rutile (TiO2), phosphorus interstitial (P_i) by DD-RSH-CAM (remark: a lower state may be missing; an unsure finite-size correction; this method missed its lab check on levels) => full width at half maximum of the emission band at 300 K for hole capture at charge +4 0.84 eV
amorphous WO3 with 4.1 OH per nm² (a model of tungsten's native oxide), tetrakis(dimethylamido)hafnium adsorbed on a full inhibitor layer of bis(dimethylamino)dimethylsilane (bound by SiMe2(NMe2)2 + 2 H* → SiC4H13N* + C2H7N; 2.0 per nm²), less one molecule per cell,, 1.46 nm² cell, gas at 10 Pa by transition-state theory on HSE06-D3(BJ)//r2SCAN+rVV10 (remark: not checked against measurements; one patch of a glass that a learned potential made; with estimated vibrations) => log₁₀ of the equilibrium fractional surface coverage of the undissociated molecule at 250 °C, reactions excluded -6.8
gaseous W(OH)3, name: trihydroxotungsten by r2SCAN-D4//ωB97X-D3(BJ) (remark: not checked against measurements) => negative-ion vertical detachment energy 0.93 eV
amorphous SiO2 with 4.1 OH per nm², etch step (*O)SiF3 + MeOH(g) → *OH + SiF3(OCH3)(g) (MeOH breaking the last Si-O back bond; once the site has reacted with 2 HF), at the Si that starts bonded to F at 1.56, F at 1.57, F at 1.57 and O at 1.60 Å, whose 1.60 Å bond breaks, 1.45 nm² cell by r2SCAN+rVV10 (remark: not checked against measurements; one patch of a glass that a learned potential made; one site of one small amorphous model; the surface is metastable, as it has a lower form) => adsorption energy of the pre-reaction complex (negative if exothermic) -0.77 eV, reaction energy ΔE_r (free reactants → free products) 0.35 eV, net energy change from separated reactants to separated products at the best site located 0.12 eV, energy of the adsorbed products relative to the separated reactants -0.33 eV
amorphous HfO2 with 6.7 OH per nm², tetrakis(dimethylamido)hafnium adsorbed on a full inhibitor layer of trimethoxy(propyl)silane (bound by Si(nPr)(OMe)3 + H* → SiC5H13O2* + CH4O; 2.5 per nm²), 1.19 nm² cell by transition-state theory on r2SCAN+rVV10 (remark: not checked against measurements; one patch of a glass that a learned potential made; with estimated vibrations) => log10(k_des/s⁻¹) for molecular desorption at 150 °C 12.2
La,Y-codoped polar orthorhombic (Pca2_1) Hf0.5Zr0.5O2 with La on 3.12% and Y on 3.12% of the cation sites and compensating vacancies on 1.56% of the O sites, zero stress, one Hf15Zr15LaYO63 special quasirandom structure (SQS) by r2SCAN+rVV10 (remark: not checked against measurements) => lattice parameter a 5.268 angstrom, unit-cell edge b 5.056 angstrom, lattice parameter c 5.096 angstrom
gas-phase reaction CoCp(C4H6) → Co(C4H6) + Cp, C4H6: butadiene by a collision-limit estimate on ωB97M-V//PBE0-D3(BJ) (remark: not checked against measurements; unsure, as CCSD(T) disagrees; a ground state's spin is unsure) => upper-bound log10 k(p→∞) at 200 °C, with k in s⁻¹ -20.9, upper-bound log10 k(p→∞) at 300 °C, with k in s⁻¹ -13.5, upper-bound log10 k(p→∞) at 400 °C, with k in s⁻¹ -8.4
AlN (wurtzite), Ca content 16.7% and Ti content 16.7% of cation sites, film orientation (0001), 0% biaxial strain, Al32Ca8Ti8N48 simulation cell, one quasi-random structure by HSE06 on r2SCAN+rVV10 geometries (remark: this method missed its lab check) => calculated energy band gap (counting any defect levels) 2.49 eV
ring-opening reaction of cyclo[C(CHC)CHCHCHCH]* to adsorbed CHCHC(CHC)CHCH over Co(0001) by RPBE//rev-vdW-DF2 (remark: not checked against measurements) => reaction energy at infinite separation of the adsorbed species 0.52 eV
beta-Ga2O3 [C2/m, no. 12], gold interstitial (Au_i), atoms exchanged with reservoirs of the pure elements by rev-vdW-DF2 with HSE06 band edges (remark: a lower state may be missing; not checked against measurements) => formation energy with the Fermi level at midgap 4.15 eV, preferred defect charge q with the electron chemical potential at mid-gap 1 e
diamond cubic Si [Fd-3m, no. 227], hydrogen–hydrogen defect pair (H_i–H_i), charge 0, nearly D2d symmetry, local vibrational mode: the 2nd highest of 4, mainly a rattling of the whole H2 molecule by r2SCAN => harmonic wavenumber ν̃ 727 1/cm, harmonic frequency calculated in the 64-atom host supercell with one k-point 758 1/cm, harmonic LVM frequency ω after D substitution of both H atoms in the defect 533 1/cm
gas-phase reaction cyclo[CH2CH2CH2CH2CH2CH2CH2CH2] → cyclo[CH2CH2CH2CH2CH2CH2CH2CH] + H by CCSD(T)//PBE0-D3(BJ) => reaction enthalpy Δ_rH at T = 298 K 393.8 kJ mol⁻¹
amorphous phase of InGaZnO4 (3 K/ps quench), O atom (neighbours Ga at 1.78 Å (which has 4 O), Zn at 2.02 Å (4 O), In at 2.18 Å (5 O); 2.22 Å from the defect) at an O vacancy (charge +2; the missing O was bonded to 2 In and 1 Ga; nearest metals In at 2.5 Å, In at 2.6 Å, Ga at 2.6 Å, Ga at 3.2 Å and Zn at 3.2 Å), smeared by 1 eV, energy axis anchored to the peak position measured for ZnO by r2SCAN with a full core hole (remark: not checked against measurements; a learned potential made the glass) => oxygen K-edge photoabsorption cross section at peak 1 of 4 0.86 Mb, O K-edge XAS peak cross-section (peak 2 of 4) 0.77 Mb, O K-edge XANES peak cross-section (peak 3 of 4) 0.79 Mb, O K-edge XAS peak cross-section (peak 4 of 4) 0.43 Mb
amorphous In-Ga-Zn-O (In:Ga:Zn = 10:1:1), In atom (neighbours O at 2.01, 2.05, 2.08, 2.26 and 2.34 Å; nearest metal In at 3.27 Å; 2.51 Å from the defect) at an O vacancy (charge +2; the missing O was bonded to 3 In and 1 Zn; nearest metals In at 2.5 Å, In at 2.5 Å, In at 2.6 Å, Zn at 2.7 Å and In at 3.3 Å) by LAK on r2SCAN geometries (remark: such values missed their lab check, which had only other elements; a learned potential made the glass; the sign means little, as η is near 1) => C_Q(¹¹⁵In) -270 MHz, asymmetry parameter η of the electric field gradient tensor 0.98
hydroxylated α-Al2O3(0001) termination with 15.3 μ-OH/nm², C atom (in C13H17HfO; bonded to 3 H and O) of the adsorbed product of the step O-H* + Hf(MeCp)2Me(OMe) → O-Hf(MeCp)2(OMe)* + CH4, coverage 0.73 × 10¹⁴ cm⁻² by HSE06 ΔSCF on r2SCAN+rVV10 geometries (remark: not checked against measurements; the product may have lower forms) => core-level C 1s binding-energy shift (relative to C bonded to 3 H and O in gaseous Hf(MeCp)2Me(OMe)) -1.19 eV
electron-induced dipolar dissociation of gaseous SnH2(PH3) into H⁻ and SnH(PH3)⁺ by r2SCAN-D4//ωB97X-D3(BJ) (remark: not checked against measurements) => thermochemical threshold at 0 K 8.48 eV
[Ta(H2PO4)2(OH)3(H2O)] in aqueous solution, octahedral, singlet, ligand bound by 2 phosphoryl O, protonated at phosphoryl O ×4; ligand, in any protonation state: phosphate by ωB97M-V/SMD//B3LYP-D4 with 12 explicit outer waters => total charge on the outer waters from IAO population analysis 0.33 e
OH- and NH-terminated β-Si3N4(0001) (6.0 OH/nm², 6.0 NH/nm²), reaction OH* + aniline → NHPh* + H2O, surface cell area 1.50 nm² by optB88-vdW//r2SCAN+rVV10 (remark: not checked against measurements; the slab has a lower form) => energy change of reaction from isolated reactants to adsorbed products 0.24 eV, net reaction energy with reactants and products at infinite separation 0.75 eV, reaction energy including product desorption, relative to the separated reactants, with the surface annealed 0.33 eV, ΔE_des (gaseous product) 0.51 eV
amorphous In-Ga-Zn-O (In:Ga:Zn = 3:2:1), O atom (neighbours Ga at 1.89 Å (which has 3 O), Zn at 1.93 Å (4 O), In at 2.11 Å (5 O); 3.18 Å from the defect) at an O vacancy (charge 0; the missing O was bonded to 2 In, 1 Ga and 1 Zn; nearest metals Zn at 1.7 Å, Ga at 1.7 Å, In at 2.6 Å, In at 3.0 Å and In at 3.7 Å) by HSE06 ΔSCF on r2SCAN geometries (remark: not checked against measurements; a learned potential made the glass) => O 1s chemical shift in binding energy, referenced to the average of all O sites in the defect-free film -0.63 eV
cubic diamond (C), boron–silicon defect pair (BC–SiC), lowest formation energy configuration for each q by HSE06 => algebraically smallest eigenvalue of P_ij, the elastic dipole tensor, in the +1 charge state with E_F at the valence-band edge (positive if the crystal expands) 16.9 eV, middle of the three eigenvalues of the elastic dipole P, charge state q = +1, Fermi level pinned at the VBM, P > 0 for expansion 35.2 eV, P_1 in the +1 charge state for E_F = E_v (elastic dipole principal values ordered P_1 ≥ P_2 ≥ P_3, positive for dilatation of the crystal) 35.2 eV
Ge [Fd-3m, no. 227], Al_Ge at the ESF on the (111) plane, in the q = -1 charge state by HSE06 on r2SCAN geometries (VASP) (remark: not checked against measurements) => E_seg at the site nearest the fault plane, negative for binding 0.005 eV, segregation energy at the lowest-energy site near the fault (negative = bound) 0.002 eV
gas-phase ion-pair formation e⁻ + Ru(EtCp)Et(CO) → Ru(EtCp)(CO)⁺ + C2H5⁻ + e⁻ by PBE0-D3(BJ)//ωB97X-D3(BJ) (remark: not checked against measurements) => thermochemical threshold at 0 K 9.58 eV
H3O⁺-mediated Sc–O bond hydrolysis in Sc(OH)2(H2O)–OSc(OH)2(H2O) (Sc2O3 cluster model) in aqueous solution, 3 additional explicit water molecules, 1 M etchant, hydrolysis by r2SCAN-D4/SMD//B3LYP-D4 (remark: this method missed its lab check; the metal has fewer neighbors than in many solids, so may react far more easily than its film; the metal may hold too few waters; ωB97M-V's barriers on metals are below measured ones; forms with a further bridge, which can be much lower, were left out) => ΔG‡ at 25 °C (maximum rise in G from the reactants or any prior minimum) 53.6 kJ mol⁻¹, log₁₀(k_TST/s⁻¹) per bond (25 °C, [etchant] = 1 M) 3.4
bare MgO(100), etch step CH3F(g) → CH3 (on 1 O) + F (on 1 Mg) (CH3F breaking its C-F bond), 1.41 nm² cell by transition-state theory on r2SCAN+rVV10 (remark: not checked against measurements) => log10(r/s⁻¹) for barrier crossing per vacant site from the gas at 1 Torr and 25 °C -28.2, log10(r/s⁻¹) for barrier crossing per vacant site from the gas at 1 Torr and 250 °C -15.0, log10(r/s⁻¹) for barrier crossing per vacant site from the gas at 1 Torr and 600 °C -7.7, log10 of the rate constant in s⁻¹ for reaction from the adsorbed state at 25 °C -24.8, log10 of the rate constant in s⁻¹ for reaction from the adsorbed state at 250 °C -9.0, log10 of the rate constant in s⁻¹ for reaction from the adsorbed state at 600 °C -0.6